Simulation summary

compound  symmetry  system  method  remark  net μ_spin per cell [μB]  highest spin moment of any atom [μB]
BaSrTa2O7  Immm  F substituting for O (site 4 of 5), 1 in 28  r2SCAN  doubtful: the moment doesn't fit the electron count, so bands are partly filled on this k-mesh  0.556  0.073